First-principles data

Compound, Symmetry, System, Method, Remark, Result
Ag2SeS3Ta2O14, Pm, -, rev-vdW-DF2, -, formation energy per atom -1.61 eV atom⁻¹
Sn6Te5, C2/m, -, r²SCAN, -, mean separation ⟨d⟩ between tellurium and its 6 closest neighbors 3.167 Å
Mo3Ir2Cu3, R32, "neutral Vac_Cu center, supercell size: 32 atoms, reference: pure elements", HSE, doubtful: it includes the strain energy of another functional's geometry, formation energy E_f 0.89 eV
BaFeP, P4/nmm, "(100) surface, 9.5 Å film", r²SCAN, -, D(E) averaged from about 0.2 eV below to about 0.2 eV above E_F 0.934 states/eV per atom